DFT results

monoclinic hafnium oxide (P21/c), Lu(Hf)–Ta(Hf) center, charge 0, atom: O with 1 Ta at 1.91 Å, 1 Hf at 2.17 Å and 1 Lu at 2.20 Å, 1.9 Å from the defect by DFT-r2SCAN => Bader charge of O (ground state) -1.24 e, change in the Bader charge of O (from the perfect crystal) 0.06 e